| Crystal | Symmetry | Case | Functional | Remark | Result |
|---|---|---|---|---|---|
| polar orthorhombic (Pca21) HfO2 with Y on 12.5% of the cation sites and compensating vacancies on 3.12% of the O sites | - | (111) film at -2% biaxial strain, one quasi-random Hf28Y4O62 cell | LDA | not checked against measurements | lattice constant a 5.142 Å; lattice parameter b 4.990 Å; lattice constant c 5.047 Å |
| interstitial hydrogen in amorphous indium gallium oxide (In:Ga = 3:1) | - | charge +1, as a hydroxyl whose O is bonded to In at 2.16 Å, In at 2.36 Å, In at 2.47 Å, with the next O 1.98 Å from H | r2SCAN | a learned potential made the glass; this method's wavenumbers just missed their lab check | harmonic ν(O-H) 3466 cm⁻¹; O–H bond distance 0.979 Å; H Bader charge 0.60 e |
| F-terminated bixbyite Y2O3(111) (3.1 F nm⁻²) | - | reaction YI* + F* + SiI4(g) → YI2* + SiFI3(g) at a top Y atom (originally bonded to 3 O and 3 F), 1.94 nm² cell | RPBE//r2SCAN+rVV10 | not checked against measurements; a state may be metastable | ΔE_rxn for the ligand-uptake step 0.09 eV |
| O2 adsorbed on a Ru(10-15) slab already carrying 2.4 Me-amd per nm² | - | 1.69 nm² cell, Me-amd: N,N'-dimethylacetamidinate | optB88-vdW//rev-vdW-DF2 | the same calculation in rev-vdW-DF2 missed its lab check on clean surfaces; an adsorbed state may be short-lived; it may split as it lands | Ead (negative = bound) -2.37 eV |
| β-Ga2O3 | C2/m | Br on O's site, threefold (two octahedral Ga neighbors) O site, charge +1, no free-carrier scattering, 1e20 defects/cm³, averaged over directions | r2SCAN + T-matrix and Boltzmann transport | this method missed its lab check on dopants that give free carriers | lattice thermal conductivity κL at 300 K in the mass-only approximation for defect scattering 17.4 W/m-K |
| (2×1) dimer reconstruction of silicon (100) bearing one chemisorbed hydrogen atom on each dimer atom | - | reaction Si-H* + InCl3 → Si-InCl2* + HCl (ligand exchange on a hydrogen-ended surface), 1.18 nm² cell | r2SCAN+rVV10 | - | zero-point energy correction to the adsorption energy before reaction 0.01 eV |
| Cl loss from adsorbed SiHCl3 to give SiHCl2* and Cl* on Ni/Si-terminated NiSi(111) with 7.8 atoms/nm² of predeposited Ni | - | 1.16 nm² cell | optB88-vdW//rev-vdW-DF2 | the same calculation in rev-vdW-DF2 missed its lab check on clean surfaces' barriers; the clean surface was searched harder than the layer; only an estimate, as no saddle converged; it binds differently on the clean surface | change in apparent activation energy relative to the clean surface, both measured from the gas phase -1.64 eV |
| amorphous Ga-Zn oxide (Ga:Zn = 1:2) | - | Zn atom (bonded to 4 O; 3.71 Å from the defect) at an O vacancy with one H 4.0 Å away (charge -1; as H on metal; the missing O was bonded to 1 Ga and 2 Zn; the metals nearest to the vacant site are Zn at 1.4 Å, Zn at 1.7 Å, Ga at 2.1 Å, Ga at 3.1 Å and Zn at 3.2 Å) | LAK on r2SCAN geometries | such values missed their lab check; a learned potential made the glass; metals trap two of the electrons, and in HSE06 such forms are almost never as stable as charge +1 | zinc-67 quadrupolar coupling C_Q 44.7 MHz |
| wurtzite GaN | P63mc | Cd on Ga's site next to Si on Ga's site, charge +1, spin 1/2, about C1 symmetry, nucleus: Cd with 4 N at 2.13 to 2.27 Å, part of the defect, 2.27 Å from the atom with the most spin | HSE06 | the isotropic part lacks core polarization | ¹¹¹Cd isotropic hyperfine coupling constant 451 MHz; ¹¹¹Cd dipolar hyperfine constant A_dip (A∥ = A_iso + 2A_dip) -48.6 MHz |
| amorphous In-Ga-Zn oxide (In:Ga:Zn = 3:1:1) | - | O atom (bonded to 1 In, 1 Ga and 1 Zn; 1.65 Å from the defect) at interstitial H (charge +1; as a hydroxyl; nearest metals Zn at 2.2 Å, In at 2.4 Å, In at 2.6 Å, Ga at 2.6 Å and In at 2.9 Å) | LAK on r2SCAN geometries | such values missed their lab check; a learned potential made the glass | C_Q(¹⁷O) -4.10 MHz |
| gallium antimonide | - | Si-vacancy pair (Si(Sb)–Vac(Sb)), charge 0, C1 symmetry, local vibrational mode: the 3rd highest of 3 | r2SCAN | - | harmonic frequency 319 cm⁻¹; harmonic mode frequency ω (64-site supercell, Brillouin zone sampled at one point) 318 cm⁻¹; ω_harm (defect ²⁸Si → ³⁰Si) 311 cm⁻¹ |
| germanium | - | N-O pair (N(Ge)–O(i)), at the measured lattice, charge -1, C1 symmetry, local vibrational mode: the highest of 4, an asymmetric Ge-O-Ge stretch | HSE06 | - | harmonic mode frequency ω (64-site supercell, Brillouin zone sampled at one point) 863 cm⁻¹ |
| a-InGaZnO4 (6.9 OH/nm²) | - | band of the O-H stretch of weakly hydrogen-bonded OH bonded to Ga (one mode per cell) at the reacting site after the step O-ZrCl3* + H2O → O-ZrCl2(OH)* + HCl (earlier: ZrCl4 binds at O-H and loses Cl as HCl), 1.2 nm² cell | PBEsol | one small patch, and a learned potential made the glass; other bonds also changed, which the equation doesn't show; the product may have lower forms | mean bond distance of the stretching bonds 0.987 Å |
| NbN | P-6m2 | Pd migration by the vacancy mechanism, on N's site, paired with a vacancy of N | r2SCAN | not checked against measurements; an upper bound; activation energies built on it missed their lab check | migration energy in the (001) plane 3.27 eV; upper bound on the migration barrier for three-dimensional diffusion 4.38 eV; highest transition-state energy among the impurity hops, referenced to the ground-state impurity–vacancy complex 0.87 eV |
| ZrSiO4 | I41/amd | Cd on Si's site | r2SCAN with HSE06 band edges | - | ZPL energy for electron capture by the -1 charge state 4.28 eV; structural relaxation energy after a defect of charge -1 captures an electron 0.63 eV; mean phonon energy ħω for electron capture at q = -1 76 meV; lower bound to the Huang-Rhys S factor for electron capture at a centre in charge state -1 8.3; classical electron capture barrier for charge state -1 5.34 eV; full width at half maximum of the emission band at 300 K for electron capture at charge -1 0.54 eV |
| α-cristobalite SiO2(101) with 4.9 single silanols per nm² | - | band of the rock of CH3 bonded to Al (mixed with the motion of the slab's own bonds; antisymmetric Al-O stretch of O bonded to two Al and C; the lower in wavenumber of 2 such; 6 modes per cell) at the reacting site after the step O-SiMe3* + [AlMe2(OiPr)]2 → O-Al2Me3(OiPr)2* + SiMe4 (earlier: SiMe3(NMe2) binds at O-H and loses NMe2 as HNMe2), 1.6 nm² cell | PBEsol | such values missed their lab check in r2SCAN+rVV10; the product may have lower forms; less sure, as it couples to atoms that were held | intensity-weighted centroid of the harmonic frequencies 633 cm⁻¹ |
| borosilicate glass with an atomic ratio B:Si = 4:15 (modeled as Si30B8O72) | - | one He atom, at one cell's bottleneck, in a ring of 8 Si, 2 B and 10 O atoms, centred 2.48 Å from the nearest atom of the undisturbed glass, closest contact He to O 2.55 Å | r2SCAN on r2SCAN+rVV10 geometries | not checked against measurements; the glass is a bond-switching model | activation energy of permeability (peak of the lowest-barrier path across the glass, gas-phase reference) 0.11 eV; ETS − E_min for diffusion (TS: highest point of the easiest path through the glass, min: lowest-energy site) 0.12 eV |
| the reaction SiH3CH3* → CH3* + SiH3* on Si-terminated tetragonal MoSi2(112) precovered with 16.9 Si per nm² | - | 1.24 nm² cell | rev-vdW-DF2 | this method missed its lab check on clean surfaces' barriers; the layer has a lower arrangement that the search missed; the surface itself rearranges; counts from the reactant's rearranged layer; the top may be too high, as its layer is in a higher form than the reactant's | ETS − E(gas-phase reactant) 1.09 eV |
| Zn4SeS3 | No. 215 | Al at an interstitial site, an ordered alloy, with the pure elements as reservoirs | rev-vdW-DF2 with HSE06 band edges | a lower state may be missing; the guest may have taken a host atom's site; not checked against measurements | formation energy with the Fermi level at midgap 2.49 eV; stable charge state q at midgap EF 1 e |
| 4H-silicon carbide | - | Ga-Ti pair (Ga(Si)–Ti(Si)), 4H polytype, charge 0, spin 1/2, on the hexagonal site of Si and the quasi-cubic site of Si, about Cs symmetry, nucleus: Si with 4 C at 1.85 to 1.90 Å, 1.85 Å from the atom with the most spin, mean of 2 alike | r2SCAN on HSE06 geometries | probably depends on the cell's size | Voronoi atomic spin population ρ 0.000 electrons |
| interstitial hydrogen near the Si2N2O/Si(001) heterointerface | - | 0.1 Å into the amorphous Si2N2O from interface 2, bonded to 1 N at charge +1, bonded to 1 Si at charge -1 | TASK | one site in one model; a metastable level in HSE06; its depth differs with its charge; the same calculation in HSE06 missed its lab check | thermodynamic transition level ε(0/-1) relative to the Si valence band maximum 0.13 eV |
| fluorinated wurtzite ZnO(10-10) (F coverage 11.9 nm⁻²) | - | Cl atom (in Cl3Zr; bonded to Zr) of reacted ZrCl4 (split into Cl3F2Zr (with F2 from the slab, on O and Zn) and Cl (on Zn)), coverage 0.75 per nm² | HSE06 ΔSCF on r2SCAN+rVV10 geometries | not checked against measurements; the surface is metastable, as it has a lower form; other products may be lower | EB(Cl 2p3/2) − EB(Cl 2p3/2, Cl bonded to Zr in ZrCl4 gas) -0.73 eV |
| SiH(CH3)3(a) → Si(CH3)3(a) + H(a) on the Mo(110) surface with a preadsorbed iodine density of 5.3 atoms/nm² | - | 1.12 nm² cell | harmonic transition-state theory on rev-vdW-DF2 | this method missed its lab check on clean surfaces' barriers; any barrier to entering the layer is left out; may be too fast, as any rise to the separated fragments isn't counted | decadic logarithm of the reactive sticking coefficient at 300 °C in the absence of blocking by the layer -7.4 |
| OH-terminated amorphous HfO2 (6.7 OH nm⁻²) | - | Hf atom (in C6H17HfN2O; bonded to O and 2 N, and to 3 O of the surface) of the adsorbed product of the step O-Hf(NEtMe)3* + H2O → O-Hf(NEtMe)2(OH)* + HNEtMe (earlier: Hf(NEtMe)4 binds at O-H and loses NEtMe as HNEtMe), coverage 0.84 per nm² | HSE06 ΔSCF on r2SCAN+rVV10 geometries | not checked against measurements; one small patch, and a learned potential made the glass; the product may have lower forms; less sure for a transition metal in a compound | Hf 4f7/2 core-level shift with respect to Hf bound to 4 N in gas-phase TEMAH -0.22 eV |
| amorphous In-Ga-Zn-O (In:Ga:Zn = 2:1:1) | - | O atom (neighbours Zn at 1.94 Å (which has 4 O), In at 2.06 Å (2 O), In at 2.10 Å (6 O); 3.34 Å from the defect) at an O vacancy holding one H (charge 0; as H on metal; the missing O was bonded to 1 In, 1 Ga and 1 Zn; nearest metals Ga at 1.7 Å, Zn at 1.9 Å, In at 2.5 Å, In at 3.7 Å and In at 3.9 Å) | r2SCAN | not checked against measurements; a learned potential made the glass; it may ionize in a larger cell; this form is never the stable one in HSE06 | Fermi contact coupling A_iso of ¹⁷O -55.5 MHz; smallest-magnitude principal value of the ¹⁷O hyperfine tensor -43.6 MHz; ¹⁷O HFC tensor principal value of intermediate magnitude -44.4 MHz; principal value of A(¹⁷O) with the largest magnitude -78.4 MHz |
| antiparallel CdCl2 bilayer undergoing an interlayer translation from the AbC AcB to the AbC BaC registry | - | sites lettered from the bottom, anions in capitals | rev-vdW-DF2 | not checked against measurements | lattice constant (fixed at the monolayer value) 3.832 Å; shift in the vacuum electrostatic potential step, Δ(V_above − V_below) 13.0 mV; switchable 2D polarisation (half the magnitude of the change in vertical dipole per unit area) 0.057 pC/m; critical shear stress for interlayer sliding 235 MPa; 2D stiffness coefficient C11 of a single layer 30.3 N/m; 2D stiffness coefficient C12 of a single layer 10.0 N/m |
| reaction 2 Al(CH3)3(g) + 1/2 [NiCl2]2(g) → Ni(s) + 2 Al(CH3)2Cl(g) + 2 CH3(g) | - | - | ωB97M(2) with measured sublimation enthalpies | the same calculation in ωB97M-V missed its lab check | ΔH(298 K) of reaction 0.71 eV |
| diamond (carbon) | - | B-B pair (B(C)–B(C)), charge -1, spin 1/2, about D3d symmetry | PBEsol on HSE06 geometries | - | combined contribution of all boron atoms to the net spin magnetisation 0.54 electrons; combined contribution of all carbon atoms to the net spin magnetisation 0.46 electrons |
| α-beryllium oxide | - | O vacancy defect, net spin 1 μB at charge -1 and 0 μB at charge -2 | HSE06 + one-dimensional multiphonon theory | one charge is never the lowest (negative U); such values missed their lab check badly, and real capture can be far faster | electron capture cross section by direct multiphonon emission at 300 K for the defect in charge state -1 1.8e-20 cm²; electron capture cross section by direct multiphonon emission at 150 K for the defect in charge state -1 3.7e-22 cm²; electron capture cross section by direct multiphonon emission at 450 K for the defect in charge state -1 1.5e-19 cm²; direct multiphonon rate coefficient for electron capture at T = 300 K into the defect with initial charge q = -1 2.8e-13 cm³/s; Eσ for electron capture near 300 K, initial charge state q = -1 0.14 eV |
| β-silicon nitride | No. 176 | Os dopant on a Si site, charge +2, spin 1, about Cs symmetry, nucleus: Si with 4 N at 1.70 to 1.78 Å, 2.96 Å from the atom with the most spin | HSE06 | the ground state is unsure | Voronoi atomic spin population ρ 0.011 electrons; net s-electron spin within the atom's projector augmented-wave sphere 0.003 electrons; p contribution to the site's PAW-sphere spin magnetisation 0.006 electrons; integrated d spin density inside the atomic PAW sphere 0.003 electrons |
| amorphous In-Ga-Zn-O (In:Ga:Zn = 1:3:2) | - | Zn atom (bonded to 4 O; 3.93 Å from the defect) at an O vacancy holding two H (charge +2; as one H on metal and a hydroxyl; the missing O was bonded to 1 Ga and 3 Zn; nearest metals Zn at 1.8 Å, Zn at 1.9 Å, Ga at 2.2 Å, Zn at 2.9 Å and Ga at 3.3 Å) | HSE06 on r2SCAN geometries | such values missed their lab check; a learned potential made the glass | zinc-67 quadrupolar coupling C_Q -6.9 MHz |
| gallium arsenide | - | Si-vacancy pair (Si(As)–Vac(As)), charge -1, spin 1/2, about C1 symmetry, nucleus: Ga with 3 As at 2.48 to 2.49 Å, with the most spin | PBEsol on HSE06 geometries | this charge is never the stable one | Voronoi atomic spin population ρ 0.334 electrons |